Calculated properties

At the DFT-PBE level, Ni<sub>3</sub>Zr<sub>2</sub>Hf (Amm2) (+3.6% axial strain in the [100] direction) shows a density of states within about 0.4 eV of the Fermi level of 0.804 states/eV per atom, an energy relative to the unstrained cell of 6.811 meV/atom and a uniaxial stress, positive in tension of 3.487 GPa. At the DFT-PBE level, LiFeO2 (P63mc) (remark: not the ground state; doubtful) shows a density of states within about 0.2 eV of the Fermi level of 0.644 states/eV per atom. At the r2SCAN+rVV10 level, VTi<sub>2</sub>HfO<sub>8</sub> (Cm) shows a largest spin moment on one atom of 0.987 μB. At the DFT-r2SCAN level, Mn<sub>3</sub>ScSr<sub>2</sub>O<sub>7</sub> (Pmmm) shows a net moment of 0.96 μB per atom. According to PBE+D3(BJ), Mg2AsI (R3m) (+1.5% biaxial strain in the (0001) plane) has a volume of 31.3 Å³ per atom. According to DFT-PBEsol, ordered Al<sub>0.5</sub>In<sub>0.5</sub> (Pm-3m) has a density of states within about 0.2 eV of the Fermi level of 0.465 states/eV per atom and a mean Fermi velocity of 14.08 10⁵ m/s. According to DFT-PBEsol, CoIrRu (P3m1) has a calculated band gap of 0.00 eV. At the DFT-PBEsol level, ordered MnS<sub>0.5</sub>Te<sub>0.5</sub> (R-3m) (+1.2% axial strain in the [0001] direction) shows a mean transverse strain of -0.235 %. At the PET-OMat-S (machine-learned potential) level, NbTaO<sub>5</sub> (P2<sub>1</sub>/m) (-2.4% axial strain in the [010] direction) shows an energy relative to the unstrained cell of 5.810 meV/atom and a uniaxial stress, positive in tension of -5.338 GPa. At the DFT-PBE level, NbTaLiRbO<sub>6</sub> (R3) (lattice parameters set to KLiTaNbO<sub>6</sub> values) shows a calculated band gap of 2.70 eV. In the lab, unstrained CdGa2Te4 (defect chalcopyrite, I-4) shows a = 6.093, c = 11.81 Å (298 K) and a density of 5.77 g/cm³. According to DFT-PBEsol, defect chalcopyrite cadmium gallium telluride ((001) biaxial strain, ε = +1.2%) has a lattice constant a of 6.165 Å, a lattice constant c of 11.65 Å, a density of 5.718 g/cm³, a mean distance to the nearest neighbour of 2.663 Å, a shortest distance from Ga to its first shell of neighbours of 2.637 Å and a longest distance from Ga to its first shell of neighbours of 2.645 Å. According to AM05, K<sub>6</sub>CSe (R-3m) has an energy of formation of 0.20 eV per atom. At the PBE+D3 level, BeCd2ZnSe4 (Pm) (+1.5% biaxial strain in the (100) plane) shows a mean electron mass of 0.11 electron masses. At the GFN1-xTB (tight binding) level, Al<sub>2</sub>Ga<sub>2</sub>SbAs<sub>3</sub> (Fmm2) (under an applied pressure of 2 GPa) shows a volume of 23.1 Å³ per atom. According to MACE-MPA-0 (machine-learned potential), Mg<sub>4</sub>As<sub>2</sub>Te (P4/mmm) has a volume of 25.3 Å³ per atom. According to DFT-PBEsol, ZrVTa2Ti2C6 (P3m1) (-2% biaxial strain in the (0001) plane) has a lattice constant a of 3.045 Å, a lattice constant c of 15.33 Å, a density of 9.067 g/cm³, a mean distance to the nearest neighbour of 2.153 Å, a shortest distance from Ti to its first shell of neighbours of 2.128 Å and a longest distance from Ti to its first shell of neighbours of 2.174 Å. According to DFT-PBEsol, CoFeO<sub>2</sub> (P-3m1) has a density of 6.553 g/cm³, a mean distance to the nearest neighbour of 2.094 Å, a lattice constant a of 3.045 Å and a lattice constant c of 13.89 Å. At the DFT-PBEsol level, VTaN (P4/nmm) shows a lowest optical phonon at the zone centre (negative if imaginary) of 109.5 cm⁻¹. According to DFT-PBEsol, Sn<sub>7</sub>S<sub>2</sub>Se<sub>5</sub> (C2/m) (lattice parameters set to Ge<sub>7</sub>S<sub>2</sub>Se<sub>5</sub> values) has a mean distance to the nearest neighbour of 2.718 Å and a mean distance from the Sn site to its 6 nearest neighbours of 2.750 Å. At the DFT-PBEsol level, B2 cobalt aluminide (Pm-3m) shows a volume of 11.2 Å³ per atom. According to DFT (LDA), BiBa<sub>3</sub>NaO<sub>6</sub> (R-3c) (+2% axial strain in the [1-100] direction) has a volume of 16.8 Å³ per atom. According to PBE+D3, Sn<sub>3</sub>CdO<sub>4</sub> (P4mm) has a calculated smallest direct gap of 1.198 eV. According to MACE-MPA-0 (machine-learned potential), B2NP (P-4m2) (remark: doubtful: it relaxed to a cell whose proportions differ from the given one's by over 8%) has a shear modulus (Hill average) of 89.43 GPa, a Young's modulus (Hill average) of 227.6 GPa, an elastic constant C11 of 241.8 GPa, an elastic constant C12 of 58.34 GPa, an elastic constant C13 of 177.4 GPa and an elastic constant C33 of 376.2 GPa. At the DFT-PBEsol level, ZrPt3Si3Ge (Pm) shows a density of states within about 0.2 eV of the Fermi level of 0.444 states/eV per atom.